Computed values

a shorted capacitor of wurtzite Al0.86Sc0.14N (0001) between Ta-ended TaN(111) electrodes, 8 cation planes thick, ordered alloy with zigzag chains of the rarer cation, rock-salt TaN strained to fit the film, abrupt single-domain model, at the interface that the polarization points toward
functional: r²SCAN+rVV10
remark: not checked against measurements; an electrode reconstructed
interfacial separation (outermost film cations to first electrode plane): 2.67 Å
rumpling of the electrode's first atomic plane: 0.43 Å
net charge of the nearer electrode half by Bader partitioning, normalised to interface area: -2.73 e/nm²
mean QTAIM charge of the outermost N atoms in the film: -2.33 e
Δz$_{max}$ of the film's N beyond its outermost cations: -0.11 Å

ferroelectric o-phase (Pca21) ZrO$_2$ (111) layer between two grounded Ru (0001) contacts, 6 cation planes thick, hcp Ru strained to fit the film, abrupt single-domain model, polarization counted from cubic fluorite, with 1/2 O removed and 1/2 F added for each outermost cation at its top interface, polarized toward the top interface, at the interface that the polarization points away from
functional: r²SCAN+rVV10
remark: not checked against measurements
interfacial separation (outermost film cations to first electrode plane): 2.88 Å
rumpling of the electrode's first atomic plane: 0.16 Å
net charge of the nearer electrode half by Bader partitioning, normalised to interface area: 1.37 e/nm²
mean QTAIM charge of the outermost O atoms in the film: -1.25 e
Δz$_{max}$ of the film's O beyond its outermost cations: 0.98 Å

short-circuited Pd(111)/ZrO$_2$(111)/Pd(111) capacitor with the film in the ferroelectric Pca2_1 phase, 6 cation planes thick, fcc Pd strained to fit the film, abrupt single-domain model, polarization counted from cubic fluorite, at the interface that the polarization points toward
functional: r²SCAN+rVV10
remark: not checked against measurements
interfacial separation (outermost film cations to first electrode plane): 2.73 Å
rumpling of the electrode's first atomic plane: 0.25 Å
net charge of the nearer electrode half by Bader partitioning, normalised to interface area: -1.16 e/nm²
mean QTAIM charge of the outermost O atoms in the film: -1.25 e
Δz$_{max}$ of the film's O beyond its outermost cations: 0.81 Å

zero-bias (short-circuit) wurtzite GaN(0001) capacitor with two SrO-terminated SrNbO$_3$(001) contacts, 8 cation planes thick, cubic perovskite SrNbO3 strained to fit the film, abrupt single-domain model, at the interface that the polarization points toward
functional: r²SCAN+rVV10
remark: not checked against measurements; an electrode reconstructed
interfacial separation (outermost film cations to first electrode plane): 3.34 Å
rumpling of the electrode's first atomic plane: 0.27 Å
net charge of the nearer electrode half by Bader partitioning, normalised to interface area: 2.39 e/nm²
mean QTAIM charge of the outermost N atoms in the film: -1.58 e
Δz$_{max}$ of the film's N beyond its outermost cations: -0.56 Å

tetragonal P4mm KNbO$_3$(001) slab between two Ir-terminated IrAl(001) contacts held at the same potential, 16 cation planes thick, ending in NbO2 below and KO above, CsCl-type IrAl strained to fit the film, abrupt single-domain model, polarized toward the top interface, reached by spontaneous reversal from the opposite polarity, at the interface that the polarization points toward
functional: r²SCAN+rVV10
remark: not checked against measurements; the electrode is strained by up to 6.1%
interfacial separation (outermost film cations to first electrode plane): 2.56 Å
rumpling of the electrode's first atomic plane: 0.22 Å
net charge of the nearer electrode half by Bader partitioning, normalised to interface area: 0.25 e/nm²
mean QTAIM charge of the outermost O atoms in the film: -1.12 e
Δz$_{max}$ of the film's O beyond its outermost cations: 0.26 Å

a shorted capacitor of polar (Pca21) HfO2 (111) between Ru(0001) electrodes, 6 cation planes thick, hcp Ru strained to fit the film, abrupt single-domain model, polarization counted from cubic fluorite, with 1/2 O removed and 1/2 N added for each outermost cation at its top interface, polarized away from the top interface, at the interface that the polarization points toward
functional: r²SCAN+rVV10
remark: not checked against measurements
interfacial separation (outermost film cations to first electrode plane): 2.79 Å
rumpling of the electrode's first atomic plane: 0.17 Å
net charge of the nearer electrode half by Bader partitioning, normalised to interface area: -0.84 e/nm²
mean QTAIM charge of the outermost O atoms in the film: -1.27 e
Δz$_{max}$ of the film's O beyond its outermost cations: 0.78 Å